Crystal & Symmetry & Case & Functional & Remark & Result \\
\hline
Mo & Im-3m & ordered alloy with Ge on 1 of 16 Mo sites, neutral Mo15Ge cell of symmetry Pm-3m, in tension along [100], other stresses relaxed & DFT (PBEsol) & not checked against measurements; earlier instabilities weren't tested & theoretical tensile strength, taken at the first true-stress peak 24.4 GPa; critical engineering strain εc at peak tensile stress 12.5 %; Δσ_ideal/σ_ideal(pure host) -18.9 % \\
MoSi2 & I4/mmm & O trapped at a vacancy of Si, O next to 2 Si and 1 Mo & r2SCAN meta-GGA & - & O vibrational energy ħω (lowest of three modes, frozen host lattice) 44 meV; O LVM energy (middle of 3 modes, fixed host) 47 meV; ħω_max of the three O modes (fixed host) 59 meV \\
reaction Ir(EtCp)(cod)* → Ir(cyclo[C(CHCH3)CHCHCHCH])(cod)* + H* on Ir(211) precovered with 7.7 NH per nm² & - & 1.82 nm² cell, cod: 1,5-cyclooctadiene & RPBE//rev-vdW-DF2 & - & transition-state level on the energy profile, with the gas-phase reactant as zero 2.19 eV \\
the reaction Ni(dmap)* → Ni(CH3N(CH3)CH2C(CH3)O)* + H* on Al-terminated NiAl(100) & - & dmap: 1-dimethylamino-2-propoxide & rev-vdW-DF2 & this method puts whole depositions too far uphill & ΔE of reaction with adsorbates at infinite separation 0.26 eV \\
P on S's site beside a vacancy of S in the same plane in free-standing monolayer 2H-MoS2 & - & - & dielectric-dependent range-separated hybrid r2SCAN & a charge is only barely stable; such values missed their lab check & ε(0/1+) − Ev 0.12 eV; Ec − ε(0/1+) 2.63 eV; CTL (+1/0) w.r.t. vacuum -6.54 eV \\
amorphous In-Zn-O with In:Zn = 2:1 & - & O atom (bonded to 1 In and 3 Zn; 2.60 Å from the defect) at interstitial H (charge -1; as H on metal; nearest metals Zn at 2.0 Å, In at 2.0 Å, Zn at 2.0 Å, Zn at 2.3 Å and Zn at 3.1 Å) & HSE06 on r2SCAN geometries & such values missed their lab check; a learned potential made the glass; it may ionize in a larger cell; usually not the lowest form at this charge & nuclear quadrupole coupling constant C_Q of ¹⁷O 2.72 MHz \\
amorphous In-Zn-O with In:Zn = 1:5 & - & O atom (neighbours Zn at 1.99 Å (which has 4 O), Zn at 2.01 Å (3 O), Zn at 2.02 Å (4 O), In at 2.19 Å (5 O); 2.57 Å from the defect) at an O vacancy with one H 3.3 Å away (charge 0; as H on metal; the missing O was bonded to 4 Zn; the metals nearest to the vacant site are In at 1.8 Å, Zn at 2.0 Å, Zn at 2.1 Å, In at 2.5 Å and Zn at 3.4 Å) & HSE06 on r2SCAN geometries & a learned potential made the glass; it may ionize in a larger cell; this form is never the stable one in HSE06 & s-projected atomic spin population (PAW sphere) 0.009 electrons; np↑ − np↓ within the atomic PAW sphere 0.053 electrons \\
hydroxylated anatase TiO₂(001), OH_t density = 4.7 nm⁻² (t = terminal) & - & reaction OH* + H2S → SH* + H2O (surface group's replacement), 1.28 nm² cell & r2SCAN+rVV10 & - & ZPE(TS) − ZPE(adsorbed state) -0.05 eV; zero-point energy correction to the transition-state energy relative to the separated reactants 0.02 eV; zero-point vibrational contribution to ΔE_ads in the pre-reaction state 0.07 eV; zero-point energy correction to the reaction energy from the separated reactants to the separated products 0.05 eV \\